Relaxed structures from a DFT study of Cu on Ga's site at the Ga core of the 30° Shockley partial in GaSb (F-43m)

They can include metastable forms and reference structures, such as a clean host or a free molecule. Learned potentials proposed many of the starting structures, and made any amorphous part.

The defect in the dipole's cell (CuGa287Sb288, charge +1), relaxed in r2SCAN:
576
Lattice="23.1983 -21.2788 1.0439 21.9976 21.2788 -0.9209 0 0 17.3492" pbc="T T T"
Sb 13.514 10.178 -0.387
Ga 16.04 11.052 -0.253
Ga 31.078 11.062 -0.31
Sb 18.605 6.638 -0.196
Sb 26.135 6.622 -0.156
Ga 21.115 7.513 -0.16
Ga 28.629 7.505 -0.214
Sb 21.084 10.168 -0.181
Sb 28.593 10.157 -0.227
Ga 23.591 11.047 -0.175
Sb 16.064 13.717 -0.231
Ga 18.586 14.597 -0.156
Ga 26.09 14.588 -0.172
Sb 23.714 3.085 -0.066
Ga 18.673 3.984 -0.12
Ga 26.209 3.968 -0.09
Sb 23.59 13.705 -0.143
Sb 26.117 17.245 -0.097
Sb 18.649 17.258 -0.07
Ga 21.172 18.154 -0.042
Sb 14.018 -0.482 0.15
Sb 21.35 -0.447 0.085
Ga 16.462 0.45 0.064
Ga 23.844 0.432 0.075
Ga 21.503 -3.1 0.2
Ga 14.037 -3.144 0.302
Ga 29.078 -3.094 0.286
Sb 31.694 -7.507 0.44
Ga 11.609 -6.826 0.496
Ga 34.207 -6.556 0.542
Sb 11.627 -4.213 0.503
Sb 34.242 -3.872 0.459
Sb 9.079 -7.583 0.637
Ga 6.605 -3.129 0.764
Ga 36.814 -3.046 0.862
Sb 6.647 -0.452 0.924
Ga 4.21 0.481 1.034
Sb 44.583 -0.457 1.173
Sb 36.974 -0.409 1.189
Ga 42.101 0.443 1.236
Sb 4.565 3.121 1.294
Ga 7.121 3.987 1.367
Sb 7.179 6.648 1.475
Ga 37.314 4.109 1.567
Sb 37.378 6.735 1.636
Ga 9.716 7.496 1.692
Cu 34.872 0.71 1.814
Sb 12.36 3.044 1.829
Sb 34.892 3.171 1.787
Ga 32.373 7.557 1.809
Sb 32.346 10.199 1.832
Ga 12.253 11.092 1.755
Sb 14.811 6.634 1.864
Sb 29.894 6.636 1.945
Sb 17.309 10.176 1.929
Ga 27.34 11.037 1.949
Sb 10.364 -0.674 1.998
Ga 14.867 3.975 1.951
Ga 29.955 3.981 1.998
Sb 22.375 6.626 2.018
Ga 17.328 7.516 1.957
Ga 24.877 7.504 2.009
Sb 24.842 10.158 1.991
Ga 19.824 11.053 1.984
Sb 19.837 13.712 2.015
Sb 27.33 13.689 1.977
Ga 22.347 14.596 2.035
Sb 19.945 3.092 2.073
Sb 27.473 3.084 2.082
Ga 22.447 3.971 2.087
Sb 22.399 17.254 2.119
Ga 24.906 18.151 2.099
Sb 25.152 -0.452 2.235
Ga 27.653 0.429 2.202
Ga 22.765 -17.266 2.333
Sb 17.612 -0.449 2.292
Sb 32.738 -0.404 2.293
Ga 12.733 0.437 2.262
Ga 20.1 0.443 2.25
Sb 20.262 -18.167 2.359
Sb 22.834 -14.61 2.421
Ga 25.345 -13.727 2.435
Ga 22.839 -6.635 2.442
Sb 22.778 -3.981 2.377
Ga 17.756 -3.102 2.397
Ga 25.283 -3.105 2.385
Ga 17.87 -13.685 2.477
Sb 25.369 -11.068 2.471
Sb 17.865 -11.039 2.513
Ga 20.363 -10.164 2.468
Ga 27.884 -10.191 2.52
Sb 20.336 -7.513 2.455
Sb 27.877 -7.533 2.498
Ga 15.316 -6.66 2.532
Sb 15.274 -4.006 2.48
Sb 30.363 -3.992 2.489
Ga 30.392 -6.649 2.581
Ga 10.335 -3.263 2.609
Ga 32.86 -3.035 2.551
Sb 32.94 -11.103 2.688
Ga 12.851 -10.218 2.654
Sb 12.836 -7.576 2.688
Sb 35.469 -7.507 2.743
Ga 7.824 -6.713 2.82
Sb 7.839 -4.07 2.877
Ga 37.999 -6.657 2.97
Sb 38.049 -3.993 3.041
Ga 8.107 0.453 2.985
Ga 40.589 -3.121 3.145
Sb 3.047 -0.46 3.207
Ga 0.575 0.456 3.269
Ga 38.315 0.469 3.329
Sb 40.796 -0.454 3.371
Sb 8.432 3.067 3.523
Sb 38.527 3.127 3.683
Ga 36.12 7.561 3.83
Ga 10.999 3.882 3.921
Ga 33.624 4.109 3.895
Sb 10.994 6.572 3.893
Sb 33.612 6.736 3.982
Ga 13.514 7.497 4.006
Sb 13.515 10.176 3.952
Ga 31.093 11.058 4.018
Sb 18.599 6.63 4.142
Ga 28.636 7.516 4.116
Sb 28.599 10.168 4.108
Ga 16.036 11.059 4.085
Sb 16.054 13.728 4.109
Sb 16.153 3.09 4.163
Sb 31.197 3.109 4.178
Ga 18.668 3.973 4.22
Ga 26.209 3.97 4.24
Sb 26.142 6.625 4.176
Ga 21.11 7.509 4.177
Sb 21.086 10.166 4.154
Ga 23.593 11.048 4.162
Sb 23.602 13.707 4.191
Ga 18.577 14.599 4.183
Ga 26.106 14.594 4.163
Sb 26.156 17.254 4.236
Ga 31.316 0.448 4.319
Sb 23.717 3.086 4.266
Sb 18.632 17.261 4.269
Ga 21.152 18.153 4.297
Sb 21.397 -0.45 4.404
Sb 28.848 -0.462 4.43
Ga 16.296 0.445 4.43
Ga 23.884 0.435 4.387
Sb 23.998 -18.161 4.496
Ga 19.026 -17.266 4.544
Ga 26.52 -17.262 4.515
Ga 21.513 -3.103 4.534
Sb 13.794 -0.476 4.542
Sb 19.086 -14.607 4.631
Sb 26.594 -14.606 4.608
Ga 21.586 -13.72 4.598
Sb 21.602 -11.063 4.634
Ga 24.109 -10.182 4.636
Sb 24.092 -7.525 4.621
Ga 19.079 -6.643 4.625
Sb 19.021 -3.99 4.563
Sb 26.551 -3.994 4.579
Ga 14.011 -3.125 4.643
Ga 29.064 -3.113 4.619
Ga 29.118 -13.729 4.678
Sb 29.153 -11.067 4.704
Ga 16.607 -10.18 4.694
Sb 16.584 -7.531 4.687
Ga 26.603 -6.651 4.652
Sb 14.119 -11.084 4.79
Ga 31.679 -10.19 4.83
Sb 31.689 -7.516 4.777
Ga 11.547 -6.65 4.842
Sb 34.215 -3.912 4.78
Ga 34.211 -6.594 4.884
Sb 11.523 -3.98 4.855
Sb 9.072 -7.573 4.972
Ga 6.667 -3.144 5.094
Ga 36.767 -3.114 5.209
Sb 6.915 -0.478 5.201
Ga 4.415 0.452 5.324
Sb 37.093 -0.451 5.542
Sb 44.484 -0.455 5.523
Ga 41.998 0.454 5.585
Sb 4.594 3.109 5.621
Ga 7.137 3.979 5.686
Sb 7.19 6.642 5.801
Ga 37.369 4.067 5.9
Ga 34.818 0.712 6.003
Sb 37.364 6.705 5.983
Ga 9.723 7.494 6.023
Sb 34.849 3.305 6.11
Ga 12.255 11.087 6.095
Sb 12.323 3.025 6.186
Sb 14.799 6.617 6.206
Ga 32.359 7.568 6.171
Sb 32.342 10.207 6.177
Ga 14.849 3.951 6.296
Ga 29.931 3.994 6.332
Sb 29.882 6.646 6.286
Ga 17.32 7.505 6.293
Ga 24.879 7.502 6.343
Sb 17.307 10.168 6.261
Sb 24.841 10.155 6.326
Ga 19.823 11.047 6.317
Ga 27.34 11.032 6.287
Sb 19.84 13.708 6.344
Sb 27.326 13.682 6.32
Sb 19.951 3.091 6.407
Sb 27.455 3.085 6.422
Ga 22.451 3.971 6.423
Sb 22.378 6.625 6.352
Ga 22.351 14.595 6.364
Sb 22.408 17.254 6.441
Ga 24.915 18.157 6.42
Ga 20.128 0.442 6.547
Sb 17.647 -0.454 6.563
Sb 25.1 -0.46 6.591
Sb 32.568 -0.461 6.564
Ga 27.579 0.432 6.57
Sb 20.242 -18.164 6.703
Ga 22.753 -17.264 6.673
Sb 22.768 -3.989 6.719
Ga 17.759 -3.107 6.721
Ga 25.271 -3.112 6.726
Sb 22.826 -14.608 6.76
Ga 17.86 -13.702 6.817
Ga 25.337 -13.719 6.775
Sb 25.367 -11.062 6.809
Ga 20.354 -10.174 6.809
Sb 20.327 -7.521 6.799
Sb 27.88 -7.527 6.837
Ga 22.829 -6.643 6.784
Sb 15.277 -4.01 6.799
Sb 30.361 -3.983 6.833
Ga 12.573 0.421 6.762
Sb 17.856 -11.053 6.856
Ga 27.885 -10.187 6.861
Ga 15.322 -6.664 6.857
Ga 30.399 -6.648 6.922
Ga 32.893 -3.106 6.907
Sb 32.942 -11.106 7.025
Ga 12.85 -10.221 6.956
Sb 12.839 -7.581 6.953
Sb 35.469 -7.513 7.091
Ga 10.308 -3.259 7.133
Ga 7.819 -6.724 7.164
Ga 37.994 -6.648 7.315
Sb 7.818 -4.085 7.251
Sb 38.03 -3.977 7.407
Ga 40.577 -3.117 7.487
Sb 3.095 -0.451 7.461
Ga 0.615 0.457 7.533
Ga 7.943 0.479 7.487
Sb 10.294 -0.667 7.745
Sb 40.724 -0.448 7.743
Ga 38.226 0.488 7.86
Sb 8.396 3.09 7.879
Sb 38.508 3.141 8.071
Sb 10.985 6.579 8.235
Ga 36.111 7.571 8.178
Ga 10.979 3.894 8.271
Sb 33.614 6.703 8.322
Ga 13.51 7.497 8.345
Sb 13.517 10.174 8.29
Ga 33.606 4.059 8.356
Sb 28.592 10.158 8.448
Ga 16.04 11.053 8.417
Ga 31.077 11.062 8.356
Sb 16.066 13.72 8.437
Sb 16.173 3.086 8.5
Sb 31.159 3.123 8.517
Sb 18.607 6.635 8.476
Sb 26.131 6.623 8.517
Ga 21.117 7.511 8.513
Ga 28.624 7.508 8.465
Sb 21.086 10.167 8.491
Ga 23.592 11.046 8.498
Sb 23.592 13.703 8.528
Ga 18.589 14.596 8.512
Ga 26.092 14.587 8.5
Sb 23.711 3.084 8.608
Ga 18.676 3.981 8.554
Ga 26.203 3.97 8.588
Sb 26.119 17.243 8.574
Sb 18.652 17.256 8.592
Ga 21.174 18.155 8.623
Sb 28.851 -0.461 8.745
Ga 16.466 0.449 8.738
Ga 23.836 0.431 8.744
Ga 31.312 0.482 8.705
Sb 24.008 -18.162 8.821
Ga 26.53 -17.264 8.837
Sb 14.021 -0.482 8.825
Sb 21.345 -0.45 8.757
Ga 19.019 -17.267 8.893
Sb 26.599 -14.608 8.935
Ga 21.581 -13.723 8.939
Sb 19.005 -3.986 8.903
Sb 26.548 -3.994 8.916
Ga 21.5 -3.102 8.875
Sb 19.078 -14.609 8.975
Ga 29.126 -13.739 9.008
Sb 21.602 -11.066 8.973
Sb 29.156 -11.073 9.04
Ga 16.595 -10.182 9.034
Ga 24.108 -10.184 8.976
Sb 16.568 -7.53 9.028
Sb 24.093 -7.527 8.959
Ga 26.604 -6.651 8.99
Ga 19.063 -6.641 8.966
Ga 14.038 -3.144 8.977
Ga 29.058 -3.112 8.967
Sb 14.097 -11.059 9.127
Sb 31.688 -7.516 9.12
Ga 31.68 -10.192 9.167
Ga 11.609 -6.827 9.171
Ga 34.209 -6.59 9.226
Sb 11.628 -4.213 9.178
Sb 34.229 -3.905 9.152
Sb 9.079 -7.583 9.307
Ga 6.607 -3.129 9.435
Ga 36.775 -3.039 9.583
Sb 6.65 -0.452 9.591
Ga 4.215 0.482 9.697
Sb 44.575 -0.455 9.821
Ga 42.092 0.45 9.877
Sb 36.907 -0.386 10.025
Sb 4.567 3.121 9.966
Ga 7.123 3.987 10.041
Sb 7.18 6.648 10.15
Ga 37.314 4.063 10.284
Sb 37.356 6.699 10.327
Ga 9.717 7.495 10.367
Ga 12.256 11.087 10.433
Sb 12.361 3.043 10.504
Sb 34.831 3.225 10.515
Sb 14.812 6.632 10.539
Ga 32.352 7.583 10.495
Sb 32.338 10.217 10.505
Ga 14.868 3.973 10.626
Sb 29.884 6.639 10.627
Ga 17.33 7.513 10.628
Sb 17.312 10.172 10.598
Ga 27.34 11.037 10.626
Sb 10.365 -0.673 10.672
Sb 19.947 3.092 10.749
Ga 29.942 3.985 10.718
Sb 22.375 6.625 10.693
Ga 24.877 7.504 10.687
Sb 24.841 10.158 10.666
Ga 19.826 11.051 10.655
Sb 19.84 13.71 10.684
Sb 27.329 13.689 10.652
Ga 22.35 14.595 10.705
Sb 27.461 3.087 10.765
Ga 22.449 3.971 10.765
Sb 22.402 17.253 10.785
Ga 24.908 18.151 10.768
Sb 25.118 -0.457 10.918
Sb 32.511 -0.442 10.886
Ga 12.735 0.436 10.936
Ga 20.105 0.443 10.929
Ga 27.601 0.434 10.904
Sb 20.26 -18.167 11.035
Ga 22.765 -17.266 11.004
Sb 17.616 -0.448 10.968
Sb 22.833 -14.611 11.095
Ga 25.344 -13.726 11.109
Sb 25.368 -11.068 11.146
Ga 20.353 -10.175 11.144
Sb 20.329 -7.522 11.13
Ga 22.831 -6.642 11.119
Sb 22.77 -3.988 11.053
Ga 17.757 -3.102 11.072
Ga 25.273 -3.11 11.066
Ga 17.851 -13.705 11.16
Sb 17.854 -11.056 11.19
Ga 27.884 -10.191 11.196
Sb 27.875 -7.532 11.175
Ga 15.316 -6.659 11.207
Sb 15.275 -4.005 11.155
Sb 30.348 -3.989 11.175
Ga 32.856 -3.067 11.24
Ga 12.851 -10.218 11.333
Ga 30.391 -6.649 11.262
Ga 10.335 -3.262 11.283
Sb 32.941 -11.104 11.364
Sb 12.836 -7.576 11.363
Sb 35.477 -7.513 11.426
Ga 34.808 0.711 11.358
Ga 7.823 -6.712 11.492
Ga 38.009 -6.659 11.641
Sb 7.838 -4.069 11.551
Sb 38.067 -3.996 11.721
Ga 8.104 0.452 11.658
Ga 40.614 -3.128 11.815
Sb 3.054 -0.459 11.867
Ga 0.585 0.457 11.919
Sb 40.885 -0.471 12.037
Ga 38.417 0.401 12.114
Sb 8.431 3.066 12.197
Sb 38.542 3.088 12.387
Ga 36.114 7.562 12.519
Ga 10.998 3.88 12.596
Sb 10.995 6.57 12.569
Sb 13.517 10.174 12.629
Ga 33.633 4.173 12.682
Sb 33.592 6.782 12.662
Ga 13.514 7.495 12.682
Ga 31.087 11.069 12.696
Sb 16.154 3.09 12.839
Sb 18.599 6.631 12.817
Ga 28.635 7.516 12.804
Sb 21.085 10.168 12.829
Sb 28.597 10.169 12.786
Ga 16.041 11.05 12.754
Ga 23.592 11.05 12.837
Sb 16.064 13.714 12.775
Ga 26.104 14.596 12.838
Sb 23.718 3.087 12.947
Sb 31.217 3.091 12.862
Ga 18.668 3.974 12.896
Ga 26.21 3.97 12.93
Sb 26.141 6.625 12.856
Ga 21.11 7.51 12.853
Sb 23.6 13.709 12.866
Ga 18.585 14.591 12.856
Sb 18.647 17.249 12.94
Sb 26.152 17.256 12.911
Ga 21.163 18.149 12.968
Sb 28.82 -0.456 13.111
Sb 21.398 -0.449 13.089
Ga 16.297 0.446 13.106
Ga 23.884 0.436 13.083
Ga 31.293 0.412 13.075
Sb 24.001 -18.16 13.165
Ga 19.023 -17.268 13.223
Ga 26.522 -17.26 13.186
Sb 19.021 -3.989 13.239
Ga 21.513 -3.102 13.212
Sb 13.794 -0.475 13.218
Sb 19.086 -14.61 13.309
Sb 26.597 -14.604 13.281
Ga 21.586 -13.721 13.273
Sb 21.602 -11.064 13.309
Ga 24.108 -10.182 13.311
Sb 24.091 -7.526 13.296
Ga 26.601 -6.651 13.329
Ga 19.079 -6.642 13.301
Sb 26.548 -3.995 13.257
Ga 14.011 -3.124 13.317
Ga 29.055 -3.103 13.311
Ga 29.121 -13.726 13.351
Sb 29.158 -11.062 13.378
Ga 16.607 -10.178 13.37
Sb 16.585 -7.529 13.361
Sb 14.122 -11.082 13.466
Ga 31.683 -10.182 13.505
Sb 31.699 -7.505 13.454
Ga 11.546 -6.647 13.516
Sb 11.522 -3.977 13.529
Sb 34.249 -3.882 13.465
Sb 9.069 -7.565 13.647
Ga 34.22 -6.569 13.553
Ga 6.665 -3.145 13.769
Ga 36.825 -3.081 13.892
Sb 6.908 -0.478 13.876
Ga 34.912 0.703 13.885
Ga 4.406 0.453 13.998
Sb 44.539 -0.461 14.187
Ga 42.076 0.454 14.248
Sb 37.217 -0.462 14.306
Sb 4.592 3.11 14.294
Ga 7.136 3.979 14.36
Sb 7.19 6.643 14.475
Ga 37.354 4.057 14.58
Sb 37.371 6.697 14.66
Ga 9.722 7.496 14.697
Sb 34.882 3.209 14.77
Ga 12.253 11.096 14.768
Sb 12.322 3.025 14.861
Sb 14.799 6.617 14.882
Ga 32.352 7.592 14.857
Sb 17.306 10.168 14.938
Sb 32.338 10.224 14.855
Ga 14.848 3.951 14.971
Ga 29.959 3.974 15.019
Sb 22.377 6.627 15.029
Sb 29.888 6.634 14.965
Ga 17.32 7.506 14.969
Ga 24.879 7.504 15.021
Sb 24.84 10.158 15.003
Ga 19.823 11.047 14.995
Ga 27.338 11.035 14.965
Sb 19.84 13.708 15.024
Sb 27.323 13.685 14.996
Ga 22.35 14.595 15.042
Sb 19.95 3.094 15.084
Sb 27.472 3.085 15.104
Ga 22.451 3.973 15.101
Sb 22.406 17.254 15.121
Ga 24.913 18.157 15.098
Sb 17.646 -0.452 15.24
Sb 32.776 -0.367 15.172
Ga 20.126 0.444 15.227
Ga 22.761 -17.26 15.345
Sb 25.122 -0.454 15.282
Ga 27.61 0.432 15.281
Sb 20.257 -18.16 15.374
Sb 22.834 -14.605 15.433
Ga 25.343 -13.714 15.448
Sb 22.772 -3.985 15.395
Ga 17.759 -3.105 15.396
Ga 25.274 -3.107 15.406
Ga 12.57 0.421 15.437
Ga 17.86 -13.7 15.492
Sb 17.86 -11.05 15.53
Sb 25.374 -11.057 15.483
Ga 20.357 -10.171 15.484
Ga 27.891 -10.177 15.535
Sb 20.331 -7.518 15.474
Sb 27.891 -7.516 15.51
Ga 15.322 -6.66 15.531
Ga 22.832 -6.64 15.46
Sb 15.278 -4.008 15.474
Sb 30.39 -3.956 15.503
Ga 12.85 -10.214 15.629
Sb 12.839 -7.575 15.626
Ga 30.41 -6.622 15.593
Ga 32.908 -3.011 15.561
Sb 32.943 -11.104 15.698
Sb 35.47 -7.503 15.763
Ga 7.817 -6.723 15.843
Ga 10.306 -3.258 15.808
Sb 7.815 -4.084 15.927
Ga 38.007 -6.671 15.981
Sb 38.064 -4.016 16.066
Sb 3.097 -0.451 16.144
Ga 40.599 -3.126 16.158
Ga 0.618 0.457 16.224
Ga 7.936 0.478 16.164
Sb 10.289 -0.666 16.42
Sb 40.853 -0.465 16.402
Ga 38.394 0.458 16.524
Sb 8.392 3.089 16.554
Sb 38.532 3.13 16.735
Ga 36.114 7.584 16.841
Ga 10.976 3.894 16.945
Sb 10.984 6.579 16.909
Ga 33.67 4.049 17.006
Sb 33.628 6.695 16.973
Ga 13.508 7.5 17.019
Sb 16.171 3.087 17.174
Sb 31.218 3.1 17.188
Sb 28.976 -0.44 17.417
Ga 31.506 0.451 17.402
Sb 24.008 -18.16 17.497
Ga 26.53 -17.264 17.513
Ga 19.023 -17.26 17.563
Sb 19.091 -14.603 17.646
Sb 26.601 -14.607 17.61
Ga 21.59 -13.717 17.611
Sb 21.61 -11.06 17.647
Ga 24.115 -10.177 17.649
Sb 24.102 -7.52 17.632
Ga 19.067 -6.637 17.639
Sb 19.008 -3.983 17.578
Sb 26.565 -3.983 17.588
Ga 29.127 -13.737 17.682
Sb 29.158 -11.07 17.713
Ga 16.599 -10.175 17.706
Sb 16.571 -7.524 17.701
Ga 26.613 -6.64 17.662
Sb 14.1 -11.049 17.797
Ga 31.682 -10.185 17.839
